First-principles data

* MnPt3O8, Cr-on-Pt substitution in a sheet, 1 of 9 replaced: HSE06 hybrid DFT ionization potential (IP) 8.28 eV
* ScSiSe3, Ge-on-Si substitution in a sheet, 1 of 8 replaced: r2SCAN meta-GGA ionization potential (IP) 6.50 eV
* MgCN2 [R-3m, rhombohedral], (11-20) face, film 8.2 angstroms in thickness: r2SCAN meta-GGA ionization potential (IP) 5.48 eV
* Ag3AuSe2 [R32, rhombohedral], (10-10) face, film 8.4 angstroms in thickness: DFT-LDA ionization potential (IP) 5.63 eV